First-principles data

GeSi9C4 [Cm], +1.5% (100) biaxial strain | PET-MAD-S 1.6 (machine-learned potential) | energy relative to the unstrained structure: 5.453 meV atom⁻¹ | average in-plane stress (tensile positive): 4.018 GPa
silicon carbide [Amm2], +2% (001) biaxial strain | GGA-PBE | energy relative to the unstrained structure: 10.03 meV atom⁻¹ | average in-plane stress (tensile positive): 6.979 GPa
Zn3CdO4 [Cm], uniaxial ε_[100] = +2%, ε⊥ = 0 | GGA-PBE | energy relative to the unstrained structure: 2.530 meV atom⁻¹ | σ_uniaxial (tensile > 0): 3.256 GPa
ScAlO3 [C2/m], -3% uniaxial strain along [010], other dimensions held | GGA-PBE | energy relative to the unstrained structure: 11.17 meV atom⁻¹ | σ_uniaxial (tensile > 0): -11.19 GPa